Computed values

Formula & Space group & Theory & Remark & Result \\
\hline
Hg2Zn2S3Se & P3m1 & Stillinger-Weber (force field) & without LO-TO splitting & maximum zone-center phonon frequency (no LO-TO splitting) 447 cm⁻¹ \\
Cd3STe2 & Cm & DFT (r2SCAN) & - & V/N 32 Å³/atom \\